Calculated properties

orthorhombic Cd2Mg2S3Se [Cmmm], neutral vacancy on the sulfur sublattice (VS) (next to 4 Cd and 2 Mg), supercell size: 32 atoms, reference: pure elements; r2SCAN; formation energy E_f 2.9 eV
monoclinic La2LuO6Y [P2_1/c], neutral yttrium on the lutetium site (YLu), supercell of 40 atoms; r2SCAN; calculated width of the largest electronic gap close to EF 4.823 eV; calculated energy gap between occupied and unoccupied states 4.823 eV